DFT results

crystal & space group & method & lowest Γ-point phonon frequency excluding acoustic modes (imaginary reported as negative) [1/cm] \\
\hline
C4HfNbTa2 & No. 25 & PET-OMAD-S (machine-learned potential) & 91.75 \\